DFT results

We ran TASK on an Al vacancy near the interface of SiO2 on the polar faces of Al0.25Ga0.75N (1.4 Å into the Al0.25Ga0.75N from interface 2, the N face, (000-1), of Al0.25Ga0.75N against SiO2, at a site bonded to 4 N) (remark: one site in one model; shallow levels aren't counted; the defect moves or rebonds away from this site; includes a wider rearrangement of the stack) and found that its q(E_F = E_VBM), Al0.25Ga0.75N is 2 e and its q (E_F at Al0.25Ga0.75N CBM) is -3 e.
When a •N≡Si2Ga dangling bond with an added F, near the interface of Si3N4 on polar-face Al0.25Ga0.75N (1.4 Å deep in a-Si3N4 beyond interface no. 1 (metal-polar Al0.25Ga0.75N(0001))) is calculated with TASK (remark: one site in one model; shallow levels aren't counted; a lower structure may be missing; the passivant doesn't stay bonded at the defect; the defect moves or rebonds away from this site; the carrier is trapped on other atoms nearby), the q(E_F = E_VBM), Al0.25Ga0.75N is 1 e and the q (E_F at Al0.25Ga0.75N CBM) is -2 e.
We ran r2SCAN on substitutional N on the O site near the interface of Al2O3 on Al0.25Ga0.75N(0001) (amorphous Al2O3 on Al0.25Ga0.75N(000-1) (N face), interface no. 2, 1.7 Å from the interface into the Al2O3, site with 3 Al nearest neighbours) (remark: one site in one model; shallow levels aren't counted; includes a wider rearrangement of the stack; the defect moves or rebonds away from this site) and found that its q(E_F = E_VBM), Al0.25Ga0.75N is 2 e and its q (E_F at Al0.25Ga0.75N CBM) is -1 e.